First-principles data

formula & symmetry & system & functional & result \\
\hline
Mg4CdS5 & I-4m2 & (100) surface, 4.0 Å film & HSE03 & E$_{vac}$ − E$_{VBM}$ 6.77 eV \\
TiAlN$_{2}$ & #156 & (11-20) slab, 9.5 Å thick film & DFT-PBEsol & average distance from each atom to its closest neighbor 1.878 Å; distance between the top and bottom atomic planes of the slab 7.980 Å; smallest interatomic separation 1.808 Å \\